Task: estimate the r²SCAN+rVV10+SOC result for EuGe2-type BaSi2 (+1.5% biaxial strain in the (10-10) plane, other dimensions held).
Answer: electronic DOS in a window of about ±0.2 eV centered on the Fermi energy 0.276 states/eV per atom, avg. Fermi velocity vF 5.599 10⁵ m/s, strain energy per atom 4.047 meV per atom and average of the two in-plane principal stresses (tension taken as positive) 1.799 GPa

Q: What does DFT (r2SCAN) give for Au2Si2Y in I4/mmm (+2.25% shear strain between [110] and [001])?
A: The average nearest-neighbor distance is 2.566 Å, the d_min(Y–first shell) is 3.185 Å and the longest Y bond length in the first coordination shell is 3.347 Å.

Q: What does HSE06+D3 give for Cl2GaI in C2/m (at 4.5 GPa)?
A: The calculated E_gap is 4.11 eV.

Q: What does PET-OMAD-S+D3(BJ) (machine-learned potential) give for AlN in Fm-3m (-3% biaxial strain in the (110) plane)?
A: The strain energy per atom is 33.42 meV per atom and the average of the two in-plane principal stresses (tension taken as positive) is -23.04 GPa.

Task: estimate the MACE-MPA-0+D3(BJ) (machine-learned potential) result for Hg6SSe5 in C2.
Answer: formation enthalpy -0.20 eV per atom

Q: What does PBEsol+DMFT give for NbPdPtTi3 in I4/mmm?
A: The maximum PM-phase persistent d-shell moment is 0.262 μ_B, the maximum short-time (τ = 0) d-shell moment is 1.768 μ_B and the m*/m_band is 1.189.

Task: estimate the DFT (r2SCAN) result for Rh3Ti in Pm-3m (+3% uniaxial strain along [001], other dimensions held).
Answer: average nearest-neighbor distance 2.701 Å, d_min(Ti–first shell) 2.701 Å and longest Ti bond length in the first coordination shell 2.742 Å

Q: What does hybrid DFT (HSE06) give for AgSiSr2 in Amm2?
A: The calculated E_gap is 0.00 eV.